{"compound": "RuSe₂(100) surface", "space_group": "Pnnm", "system": "9.8 Å thick film", "method": "DFT-PBE", "specific surface energy [J m⁻²]": 1.5}
{"compound": "ScYAlN3", "space_group": "P3m1", "system": "(11-20) surface, 9.5 Å film", "method": "DFT-PBEsol", "remark": "doubtful: it includes the strain energy of another functional's geometry", "specific surface energy [J m⁻²]": 2.2}
{"compound": "NiAs-type SnCu(112̄0) surface", "system": "8.2 Å thick film", "method": "MACE-MPA-0 (machine-learned potential)", "specific surface energy [J m⁻²]": 0.7}
{"compound": "Ga₂AsCl(100) surface", "space_group": "Pmn2₁", "system": "8.0 Å thick film", "method": "DFT-r2SCAN", "remark": "doubtful: it includes the strain energy of another functional's geometry", "specific surface energy [J m⁻²]": 0.1}
{"compound": "WC-type MoN(112̄0) surface", "space_group": "P6̄m2", "system": "8.5 Å thick film", "method": "DFT-PBE", "remark": "doubtful: it includes the strain energy of another functional's geometry", "specific surface energy [J m⁻²]": 1.8}
{"compound": "NiCuSb2", "space_group": "P-3m1", "system": "(11-20) surface, 8.1 Å film", "method": "PET-OMat-S (machine-learned potential)", "specific surface energy [J m⁻²]": 0.8}
{"compound": "Sc₅AlN₆(100) surface", "space_group": "C2/m", "system": "6.7 Å thick film", "method": "DFT (LDA)", "remark": "doubtful: it includes the strain energy of another functional's geometry", "specific surface energy [J m⁻²]": 1.4}
{"compound": "In₂GaP₃(100) surface", "space_group": "Imm2", "system": "4.0 Å thick film", "method": "PBE+D3(BJ)", "remark": "doubtful: it includes the strain energy of another functional's geometry", "specific surface energy [J m⁻²]": 0.8}
{"compound": "Ag₂CuAl₂(010) surface", "space_group": "Immm", "system": "3.9 Å thick film", "method": "SevenNet-l3i5 (machine-learned potential)", "specific surface energy [J m⁻²]": 1.1}
{"compound": "Te₅Se(100) surface", "space_group": "C2", "system": "17.5 Å thick film", "method": "DFT-PBE", "specific surface energy [J m⁻²]": 0.4}
{"compound": "SnGe₂SeTe₂(010) surface", "space_group": "Cm", "system": "4.2 Å thick film", "method": "PW91", "remark": "doubtful: it includes the strain energy of another functional's geometry", "specific surface energy [J m⁻²]": 0.1}
{"compound": "GeSnO4", "space_group": "Cmmm", "system": "(010) surface, 13.3 Å film", "method": "rev-vdW-DF2", "remark": "doubtful: it includes the strain energy of another functional's geometry", "specific surface energy [J m⁻²]": 1.3}